- a-SiO<sub>2</sub> with 4.1 OH/nm², etch step (*O)Si(OH)3 + H2O(g) → *OH + Si(OH)4(g) (H2O breaking the last Si-O back bond, with a neighbouring group of the surface as the proton's relay; once the site has reacted with 1 H2O), at a site where one Si atom starts bonded to O at 1.61, O at 1.62, O at 1.63, O at 1.64 Å, 1.45 nm² cell: transition-state theory on HSE06-D3(BJ)//r²SCAN+rVV10 (remark: r2SCAN+rVV10 missed its lab check on barriers; a higher saddle may lie on the way; one patch of a glass that a learned potential made; one site of one small amorphous model; the products lie above the transition state; the surface is metastable, as it has a lower form) log10 of the rate constant (s⁻¹) from the adsorbed state at 25 °C -10.7, log10 of the rate constant (s⁻¹) from the adsorbed state at 250 °C -1.0, log10 of the rate constant (s⁻¹) from the adsorbed state at 600 °C 4.1